First-principles data

When an N dangling bond (backed by two Ga and one Al) with Se in place of the N near the interface of Al2O3 on Al0.25Ga0.75N(0001) (1.3 Å into the Al0.25Ga0.75N from interface 2, the N face, (000-1), of Al0.25Ga0.75N against Al2O3) is calculated with r²SCAN (remark: one site in one model; shallow levels aren't counted), the stable charge across the gap of Al0.25Ga0.75N is 0.00 e.

We ran r²SCAN on a dangling bond on a Ga atom bonded to three N, with Cl added, near the interface of SiO2 on the polar orientations of Al0.25Ga0.75N (0.6 Å into the Al0.25Ga0.75N from interface 1, the metal face, (0001), of Al0.25Ga0.75N against SiO2) (remark: one site in one model; shallow levels aren't counted; a lower structure may be missing; the passivant doesn't stay bonded at the defect; the defect moves or rebonds away from this site) and found that its stable charge across the gap of Al0.25Ga0.75N is 0.00 e.

We ran HSE on a Ga dangling bond (backed by three N) with Zn in place of the Ga near the interface of Si3N4 on the polar faces of Al0.25Ga0.75N (0.6 Å into the Al0.25Ga0.75N from interface 1, the metal face, (0001), of Al0.25Ga0.75N against Si3N4) (remark: one site in one model; shallow levels aren't counted) and found that its stable charge across the gap of Al0.25Ga0.75N is 0.00 e.